PdAuF5 (space group P-1)
functional: r2SCAN meta-GGA
volume per atom: 15 Å³/atom

rhombohedral InRhF6 (space group R-3)
functional: r2SCAN meta-GGA
remark: without LO-TO splitting
highest optical phonon frequency at Γ: 603 cm^-1

monoclinic Ba3CaMo2O9 (space group C2)
functional: r2SCAN+U and HSE06
C11: 217 GPa
C12: 68.2 GPa
C13: 70.3 GPa
C22: 216 GPa
C23: 75.6 GPa
C33: 202 GPa

Sr3RuO6 (space group R-3)
functional: r2SCAN meta-GGA
volume per atom: 16 Å³/atom

rhombohedral MnSc2ZrS6 (space group R3)
functional: r2SCAN meta-GGA
phonon free energy Fph(50 K): 38 meV per atom
phonon free energy Fph(100 K): 36 meV per atom
phonon free energy Fph(200 K): 21 meV per atom
phonon free energy Fph(298 K): -4 meV per atom
phonon free energy Fph(600 K): -123 meV per atom
phonon free energy Fph(1000 K): -339 meV per atom

1T-platinum disulfide
functional: HSE06+SOC
electrical conductivity per relaxation time σ/τ of the undoped material at 600 K: 5.6e-05 ×10¹⁸ per Ω m s
electrical conductivity per relaxation time σ/τ of the undoped material at 900 K: 0.0077 ×10¹⁸ per Ω m s

orthorhombic Y3AlSe6 (space group Cmc21)
functional: r2SCAN+rVV10 and r2SCAN
C44: 20.8 GPa
C55: 24.2 GPa
C66: 22.5 GPa

rhombohedral Ag3Sc3TiS8 (space group R-3m)
functional: r2SCAN meta-GGA
remark: has imaginary modes; without LO-TO splitting
highest optical phonon frequency at Γ: 326 cm^-1

orthorhombic Al2SnO5 (space group Cmcm)
functional: r2SCAN meta-GGA
Raman shift of the strongest line: 880 cm^-1
integrated intensity of the strongest Raman line as a percentage of the total: 28
scattering efficiency of the strongest Raman line: 61 ×10⁻⁹ per cm per sr
summed Raman efficiency ΣS_i (all peaks): 220 ×10⁻⁹ per cm per sr
average ion-clamped dielectric constant: 3.25

rhombohedral ordered Cr2Se1.5S1.5 (space group R3)
functional: r2SCAN and PBEsol+U
C11: 136 GPa
C12: 35.4 GPa
C13: 38.7 GPa
C33: 107 GPa
C44: 54.5 GPa
C14: -2.3 GPa

rhombohedral lanthanum gallate, CB electrons
functional: HSE06+SOC
maximum PF/τ at 300 K with a Seebeck coefficient of at least 100 μV/K in magnitude: 2.9 ×10¹⁰ W/(m K² s)
maximum PF/τ at 600 K with a Seebeck coefficient of at least 100 μV/K in magnitude: 8.3 ×10¹⁰ W/(m K² s)
maximum PF/τ at 900 K with a Seebeck coefficient of at least 100 μV/K in magnitude: 24 ×10¹⁰ W/(m K² s)

ZrTeO5 (space group C2/c), electrons
functional: r2SCAN+SOC
thermoelectric power (TEP) at 600 K with doping of 1e+18 per cubic centimetre: -519 uV/K
thermoelectric power (TEP) at 600 K with doping of 1e+19 per cubic centimetre: -322 uV/K
thermoelectric power (TEP) at 600 K with doping of 1e+20 per cubic centimetre: -144 uV/K